DFT results

Ba2Au4Zn3Ga [P-4m2], (001)-plane biaxial strain: +1.5% by DFT-r2SCAN (remark: doubtful) => strain energy Es 1.693 meV/atom
Ca2Ga2O5 [Ima2], -2% biaxial strain in the (001) plane by PET-OMat-S (machine-learned potential) => strain energy Es 8.485 meV/atom, direction-averaged in-plane stress σip (positive for tension) -5.582 GPa
In3Ga4SbAs6 [R3m], (0001)-plane biaxial strain: -2% by DFT-PBEsol => strain energy Es 8.660 meV/atom, direction-averaged in-plane stress σip (positive for tension) -2.694 GPa
Ti5Rh [C2/m], strained +2.25% in shear between [001] and [010] by PET-MAD-S 1.6 (machine-learned potential) => strain energy Es 1.667 meV/atom, shear component of the stress tensor 1.507 GPa
wurtzite InSb [P63mc], +2.25% shear strain between [11-20] and [0001] by DFT-HSE06 (remark: doubtful: the k-mesh, or the interpolation on it, may be too coarse) => strain energy Es 1.302 meV/atom, shear component of the stress tensor 0.521 GPa
tetragonal rutile VO2, ε_[110] = -0.75%, uniaxial by MACE-MPA-0 (machine-learned potential) => strain energy Es 0.533 meV/atom, uniaxial stress σ (positive in tension) -2.220 GPa
perovskite YCrO3, ε_[100] = +1.6%, uniaxial by PET-OMat-S (machine-learned potential) (remark: not the ground state) => strain energy Es 2.139 meV/atom, uniaxial stress σ (positive in tension) 3.811 GPa
Ca2H3Br [P-3m1], ε_[0001] = +0.8%, uniaxial by DFT (LDA) => strain energy Es 0.129 meV/atom, uniaxial stress σ (positive in tension) 0.718 GPa
SrCaPd2O6 [Amm2], ε_[010] = -2.4%, uniaxial by MACE-MPA-0 (machine-learned potential) => strain energy Es 4.693 meV/atom, uniaxial stress σ (positive in tension) -5.156 GPa
Mo2In2C [P63/mmc], (0001)-plane biaxial strain: +2% by MACE-MPA-0 (machine-learned potential) => strain energy Es 8.864 meV/atom, direction-averaged in-plane stress σip (positive for tension) 4.140 GPa
SiGe4 [R-3m], +2% (11-20) biaxial strain, out-of-plane dimension fixed by MACE-MPA-0 (machine-learned potential) => strain energy Es 9.937 meV/atom, direction-averaged in-plane stress σip (positive for tension) 3.329 GPa
Ba5Hf4O13 [I4/mmm], -2% uniaxial strain along [001] by CHGNet 0.3.0 (machine-learned potential) => strain energy Es 3.641 meV/atom, uniaxial stress σ (positive in tension) -3.926 GPa
B5PAs3Sb [R3m], (0001)-plane biaxial strain: +1% by MACE-MPA-0 (machine-learned potential) => strain energy Es 2.543 meV/atom, direction-averaged in-plane stress σip (positive for tension) 2.858 GPa
Mn4NiC2As [P-6m2], +1.6% biaxial strain in the (11-20) plane, other dimensions held by DFT-r2SCAN (remark: doubtful) => strain energy Es 4.237 meV/atom, direction-averaged in-plane stress σip (positive for tension) 3.373 GPa
Ni2GeO4 [Fd-3m], +1.5% uniaxial strain along [110] by MACE-MPA-0 (machine-learned potential) => strain energy Es 1.652 meV/atom, uniaxial stress σ (positive in tension) 3.438 GPa
In4GaAlAs6 [Cm], +0.8% biaxial strain in the (001) plane by DFT-r2SCAN => strain energy Es 1.320 meV/atom, direction-averaged in-plane stress σip (positive for tension) 1.017 GPa
HfMn2As2 [I4/mmm], (110)-plane biaxial strain: -1% by PET-OMat-S (machine-learned potential) => strain energy Es 2.274 meV/atom, direction-averaged in-plane stress σip (positive for tension) -2.512 GPa
delafossite AgAlO2 [R-3m], -1.6% uniaxial strain along [1-100] by DFT (LDA) => strain energy Es 2.567 meV/atom, uniaxial stress σ (positive in tension) -4.891 GPa
BaMg2Au2 [I4/mmm], ε_[001] = +0.75%, uniaxial by PET-OMAD-S (machine-learned potential) => strain energy Es 0.187 meV/atom, uniaxial stress σ (positive in tension) 0.345 GPa
YIn5AlN7 [R3m], +2% (0001) biaxial strain, out-of-plane dimension fixed by DFT-PBEsol => strain energy Es 12.83 meV/atom, direction-averaged in-plane stress σip (positive for tension) 8.254 GPa
Ti6NbAl5 [Cmmm], +2.4% (010) biaxial strain, out-of-plane dimension fixed by DFT-PBEsol => strain energy Es 16.18 meV/atom, direction-averaged in-plane stress σip (positive for tension) 6.319 GPa
Ca2SrAl2As4 [C2/m], strained +2.25% in shear between [001] and [010] by PET-MAD-S 1.6 (machine-learned potential) => strain energy Es 0.824 meV/atom, shear component of the stress tensor 0.444 GPa
LiO2Br [P42/ncm], +1.2% biaxial strain in the (001) plane by MACE-MPA-0+D3(BJ) (machine-learned potential) => strain energy Es 0.616 meV/atom, direction-averaged in-plane stress σip (positive for tension) 0.568 GPa
φ-AgIn2, ε_[110] = +0.5%, uniaxial by MACE-MPA-0 (machine-learned potential) => strain energy Es 0.053 meV/atom, uniaxial stress σ (positive in tension) 0.148 GPa